Calculated properties

Formula, Theory, Remark, Result
TiSe2/GaTe monolayer contact, r2SCAN+rVV10, -, unrelaxed work of adhesion 0.237 J/m²; out-of-plane spacing between the 2D layer and the electrode 3.563 Å; contact work function 5.524 eV; vacuum level with the sheet relative to that without it -0.334 eV
film of Sb(0001) on Li3PO4(010), r2SCAN+rVV10, this method failed a lab check: a work of adhesion's change between two substrates, ideal work of separation 0.24 J/m²; adhesion work (no more than twice the surface energy of the metal) 0.24 J/m²; contact angle 102 degrees